half-Heusler LiMgP (space group F-43m) / the RPA on a second structure type (on r²SCAN's orbitals) / relative energy of the ZrBeSi-type form by the RPA: 186 meV per atom / absolute RPA energy difference from the ZrBeSi-type form: 186 meV per atom
RhScSe (space group F-43m, no. 216) / the RPA on a second structure type (on r²SCAN's orbitals) / relative energy of the ZrBeSi-type form by the RPA: 127 meV per atom
AsCuMg (space group F-43m, no. 216) / the RPA on a second structure type (on r²SCAN's orbitals) / relative energy of the ZrBeSi-type form by the RPA: 38 meV per atom
NbRhSn (space group F-43m) / the RPA on a second structure type (on r²SCAN's orbitals) / relative energy of the ZrBeSi-type form by the RPA: 111 meV per atom / absolute RPA energy difference from the ZrBeSi-type form: 111 meV per atom